First-principles data

formula & theory & result \\
\hline
GaAsSb (75% Sb)/InAlAs (12.5% In) interface on a (001) InP substrate & HSE06 + spin-orbit coupling & CBO (In0.125Al0.875As relative to GaAs0.25Sb0.75) 0.0460 eV; VBO (GaAs0.25Sb0.75 relative to In0.125Al0.875As) 0.999 eV; calculated band gap E_g of GaAs0.25Sb0.75 0.634 eV; calculated band gap E_g of In0.125Al0.875As 1.68 eV \\
InGaAs (93.75% In)/InAlAs (56.25% In) interface on a (001) GaSb substrate & HSE06 + spin-orbit coupling & CBO (In0.5625Al0.4375As relative to In0.9375Ga0.0625As) 0.548 eV; VBO (In0.9375Ga0.0625As relative to In0.5625Al0.4375As) 0.0982 eV; calculated band gap E_g of In0.9375Ga0.0625As 0.241 eV; calculated band gap E_g of In0.5625Al0.4375As 0.887 eV \\